Computed values

| Compound | Symmetry | Case | Theory | Remark | Result | experiment |
|---|---|---|---|---|---|---|
| PtS2 | P-3m1 | two-dimensional structure, 3-layer slab | HSEsol | - | theoretical smallest direct gap 1.734 eV | - |
| Cd3ZnTe4 | P-43m | Cl substituting for Te, 1 in 16 | PET-OMAD-S+D3(BJ) (machine-learned potential) | - | substitution energy -0.33 eV | - |
| ordered Ge0.5Si2.5N4 | Pm | neutral germanium antisite on the silicon site (Ge(Si)) (site 2 of 5), simulation box of 28 atoms | HSE06@PBE | - | theoretical widest gap near the Fermi level 5.422 eV; theoretical gap between filled and empty levels 5.422 eV | - |
| HfPtSi(001) | Pnma | 3.8-Å-thick slab | PET-OMAD-S (machine-learned potential) | - | surface energy 2.24 J/m2 | - |
| B2AsN | Cm | - | DFT-PBEsol | - | volume 9.3 Å³/atom | - |
| WMoSSe3 | P3m1 | neutral molybdenum antisite on the sulfur site (Mo(S)), 24-atom simulation cell, with respect to the elemental phases | SevenNet-0 (machine-learned potential) | doubtful: it includes the strain energy of another functional's geometry | formation energy 4.09 eV | - |
| ordered In0.25Al0.75(110) | Pmmm | 4.8-Å-thick slab | PET-OMat-S (machine-learned potential) | - | surface energy 0.58 J/m2 | - |
| LiAlBr4 | Cmmm | neutral aluminum vacancy defect (Vac(Al)), simulation box of 48 atoms | DFT-PBEsol | doubtful: the moment doesn't fit the electron count, so bands are partly filled on this k-mesh | net spin moment of the cell 2.641 μB; largest spin moment on one atom 0.294 μB | - |
| GaAl5SbAs5 | Pm | - | mBJ | - | hole mass (harmonic mean over directions) 0.317 m_e | - |
| Bi2Sb2Te5Se | P1 | neutral bismuth vacancy defect (Vac(Bi)) (next to 2 Se and 4 Te), 30-atom simulation cell, with respect to the elemental phases | DFT-PBEsol | doubtful: it includes the strain energy of another functional's geometry | formation energy 2.59 eV | - |
| TlBiS2 | R-3m | - | DFT-PBEsol | doubtful: it relaxed to a cell whose proportions differ from the given one's by over 8% | theoretical band gap 0.16 eV | band gap 0.4 eV |
| Sn4Se5S3 | Cm | - | PBE+D3(BJ) | - | volume 24.5 Å³/atom | - |
| β-Nb2C | P-31m | - | optB88-vdW | - | formation energy -0.57 eV/atom | Nb2C (phase not stated): formation enthalpy -45.4 kcal/mol (298 K) |
| Cs3ZnBr5 | I4/mcm | gallium on the zinc site (Ga(Zn)), 1 out of 4 | DFT (LDA) | - | net spin moment of the cell 1 μB; largest spin moment on one atom 0.311 μB | - |
| argutite (GeO2) | - | (101) surface, 4.8-Å-thick slab | PET-MAD-S 1.6 (machine-learned potential) | - | surface energy 1.11 J/m2 | - |
| ordered Hf0.5Ti0.5O2(100) | I-4m2 | 5.8-Å-thick slab | DFT-r2SCAN | - | electron affinity 3.88 eV | - |
| Ga3AlN3As | P3m1 | neutral Ga vacancy (next to 3 N), 32-atom cell, from the pure elements | DFT (LDA) | doubtful: it includes the strain energy of another functional's geometry | formation energy 0.33 eV | - |
| Bi2GeO5 | Cmc21 | Sb substituting for Ge, 1 in 4 | DFT-r2SCAN | - | lattice constant a 15.71 Å; lattice constant b 5.550 Å; lattice constant c 5.553 Å; mean distance from the doped site to its 4 nearest neighbours 1.979 Å; change in volume per atom 3.252 % | - |
| Tl2SnCl6(111) | Fm-3m | 11.9-Å-thick slab | RPBE | - | electron affinity 4.55 eV | - |
| MgZnHF3 | Cmcm | - | DFT-PBEsol | - | lattice constant a 6.618 Å; lattice constant b 6.170 Å; lattice constant c 6.333 Å; density 3.793 g/cm³; mean distance to the nearest neighbour 1.855 Å; shortest distance between two atoms 1.629 Å | - |
| ferroelectric LiNbO3 | R3c | (11-20) surface, 7.7 Å film | DFT-PBE | - | electron affinity 4.44 eV | LiNbO3 (R3c): electron affinity 1.5 eV |
| Y2Sc3N5(010) | Immm | 7.0-Å-thick slab | DFT-PBEsol | - | ionization energy 3.37 eV | - |
| As | - | two-dimensional structure | DFT-PBE | - | electron affinity 3.80 eV | - |
| L11 PtCu(11-20) | R-3m | 8.2-Å-thick slab | DFT (LDA) | doubtful: the k-mesh, or the interpolation on it, may be too coarse | density of states within about 0.2 eV of the Fermi level 0.827 states/eV per atom | - |
| Na2BaNBr | P4/mmm | - | DFT-PBEsol | - | lattice constant a 4.785 Å; lattice constant c 5.388 Å | - |
| SiO2 | P1 | neutral interstitial hydrogen (H(i)), simulation box of 24 atoms | DFT-PBEsol | - | largest shift of a host atom 0.006 Å | - |
| InCu3O2 | R-3m | - | SevenNet-0 (machine-learned potential) | doubtful: it relaxed to a cell whose proportions differ from the given one's by over 8% | lowest optical phonon at the zone centre (negative if imaginary) 81.20 cm⁻¹ | - |
| TaWS2Se2 | P3m1 | - | r2SCAN+rVV10 | - | density of states within about 0.4 eV of the Fermi level 0.351 states/eV per atom | - |
| PdNi | C2/m | - | DFT-r2SCAN | - | density of states within about 0.2 eV of the Fermi level 1.086 states/eV per atom; mean Fermi velocity 2.973 10⁵ m/s; spin polarisation near the Fermi level -77.26 %; largest spin moment on one atom 0.957 μB | - |
| wurtzite AgBr | P63mc | Te substituting for Br, 1 in 24 | DFT-r2SCAN | - | theoretical widest gap near the Fermi level 1.267 eV; theoretical gap between filled and empty levels 0.000 eV | undoped AgBr (Fm-3m): band gap 2.68 eV (indirect) |
| MoSSe | - | phosphorus on the sulfur site (P(S)) in a sheet, 25% P-doped | DFT-PBEsol | - | work function 5.61 eV | - |
| Ge3Si11 | Cm | Sn substituting for Ge (site 2 of 3), 1 in 6 | DFT-r2SCAN | - | lattice constant a 27.86 Å; lattice constant b 3.904 Å; lattice constant c 5.515 Å; mean distance from the doped site to its 4 nearest neighbours 2.552 Å; change in volume per atom 1.705 % | - |